Simulation summary

Y8P4Se3 [C2/m, no. 12], neutral Y monovacancy (VY) (next to 3 P and 2 Se), pure-element reservoirs, 30-atom supercell | DFT-r2SCAN | formation energy: 3.07 eV
PdNi7 [Fm-3m, no. 225], neutral antisite Pd on the Ni sublattice (PdNi) (next to 12 Ni), 32-atom supercell, Ni-rich conditions | DFT-PBEsol | formation energy: -0.31 eV
MgPt2Al [I4/mmm, no. 139], neutral Pt monovacancy (VPt), pure-element reservoirs, 32-atom supercell | PET-MAD-S 1.6 (machine-learned potential) | formation energy: 1.93 eV
Mg3Ga2O6 [R3m, no. 160], neutral Ga monovacancy (VGa) (5-fold site), pure-element reservoirs, 33-atom supercell | DFT-PBEsol | formation energy: 9.04 eV
VNiGa [P63/mmc], neutral Ga-on-Ni antisite, 36-atom cell, from the pure elements | r2SCAN+rVV10 (remark: doubtful) | formation energy: 0.69 eV
Mg4Sc5Au [P4/mmm, no. 123], neutral Mg monovacancy (VMg) (8-fold site), pure-element reservoirs, 40-atom supercell | DFT-r2SCAN | formation energy: 2.00 eV
CrCdO6I [P312, no. 149], neutral O monovacancy (VO), pure-element reservoirs, 27-atom supercell | DFT (LDA) (remark: not the ground state; doubtful: it includes the strain energy of another functional's geometry) | formation energy: 1.56 eV
V12CuGe3 [Pmmm, no. 47], neutral vanadium monovacancy (v_V) (site 3 of 5), pure-element reservoirs, 32-atom supercell | DFT-PBEsol | formation energy: 2.12 eV
Zr2NiSi3 [Fmmm, no. 69], neutral Si monovacancy (VSi) (site 2 of 2), pure-element reservoirs, 24-atom supercell | r2SCAN+rVV10 | formation energy: 2.03 eV
HfMoSb4 [Cm, no. 8], neutral antisite Mo on the Hf sublattice (MoHf), pure-element reservoirs, 48-atom supercell | r2SCAN-L (remark: doubtful: it includes the strain energy of another functional's geometry) | formation energy: 1.56 eV
RuPtZnAl [F-43m], neutral Zn-on-Ru antisite, 32-atom cell, from the pure elements | BEEF-vdW (remark: doubtful: it includes the strain energy of another functional's geometry) | formation energy: 0.54 eV
Ag6InAl [P4/mmm, no. 123], neutral Ag monovacancy (VAg) (next to 8 Ag and 4 Al), pure-element reservoirs, 32-atom supercell | OFR2 (remark: doubtful: it includes the strain energy of another functional's geometry) | formation energy: 0.81 eV
Sc5Rh2Au [Fmmm, no. 69], neutral interstitial Au (Au_i), pure-element reservoirs, 32-atom supercell | DFT-HSE06 (remark: doubtful: it includes the strain energy of another functional's geometry) | formation energy: 0.48 eV
Pb4SeTe3 [Pmmm, no. 47], neutral O at an interstitial site (O_i), pure-element reservoirs, 32-atom supercell | DFT-r2SCAN | formation energy: -0.61 eV
Cd4S3Te [P-4m2, no. 115], neutral Te monovacancy (VTe), pure-element reservoirs, 32-atom supercell | DFT-r2SCAN | formation energy: 2.72 eV
TaW2S6 [Cm, no. 8], neutral S monovacancy (VS) (site 4 of 6), pure-element reservoirs, 27-atom supercell | rVV10 | formation energy: 3.23 eV
ZrInSb2 [Amm2, no. 38], neutral H at an interstitial site (H_i), pure-element reservoirs, 24-atom supercell | r2SCAN+D3(BJ)-ATM+SOC (remark: doubtful: it includes the strain energy of another functional's geometry) | formation energy: 0.72 eV
Ta2NbMoCo12 [C2], neutral Co vacancy (site 3 of 6), 32-atom cell, from the pure elements | DFT-PBEsol | formation energy: 2.18 eV
Pb3Cd3S5Se [P1, no. 1], neutral antisite S on the Pb sublattice (SPb) (site 1 of 3), pure-element reservoirs, 24-atom supercell | DFT-r2SCAN | formation energy: 2.30 eV
Sr4GeSeI2 [P2/m, no. 10], neutral Ge monovacancy (VGe), pure-element reservoirs, 32-atom supercell | DFT-r2SCAN | formation energy: 3.04 eV
Ta2Rh5Ni [Pbam, no. 55], neutral Rh monovacancy (VRh) (site 3 of 3), pure-element reservoirs, 32-atom supercell | AM05 (remark: doubtful: it includes the strain energy of another functional's geometry) | formation energy: 3.15 eV
CdHg2S3 [I-4m2, no. 119], neutral interstitial S (S_i), pure-element reservoirs, 30-atom supercell | DFT-PBEsol | formation energy: 1.24 eV
Hf3NbC4 [Cmmm, no. 65], neutral interstitial C (C_i), pure-element reservoirs, 32-atom supercell | DFT-HSE06 (remark: doubtful: it includes the strain energy of another functional's geometry) | formation energy: 4.48 eV
Cd2Zn3Te5 [Cm, no. 8], neutral H at an interstitial site (H_i), pure-element reservoirs, 30-atom supercell | DFT-r2SCAN | formation energy: 2.03 eV